* TaTe4 (space group P4/mcc): PBEsol elastic constant C44 11.02 GPa, ν_VRH 0.273, vL (polycrystal) 2.893 km/s, polycrystalline shear wave velocity 1.617 km/s, Debye temperature from elastic constants 174.8 K
* CdPbO3 (space group R-3, #148): PBEsol elastic constant C44 29.91 GPa, ν_VRH 0.362, vL (polycrystal) 4.473 km/s, polycrystalline shear wave velocity 2.081 km/s, Debye temperature from elastic constants 289.9 K
* TiMoCu (space group P4/nmm): EAM (force field) elastic constant C44 82.61 GPa, ν_VRH 0.294, vL (polycrystal) 5.512 km/s, polycrystalline shear wave velocity 2.975 km/s, Debye temperature from elastic constants 399.4 K
* Sc4GaC2Sb (space group P-6m2, #187): MACE-MPA-0 (machine-learned potential) elastic constant C44 48.72 GPa, ν_VRH 0.238, vL (polycrystal) 5.802 km/s, polycrystalline shear wave velocity 3.404 km/s, Debye temperature from elastic constants 430.9 K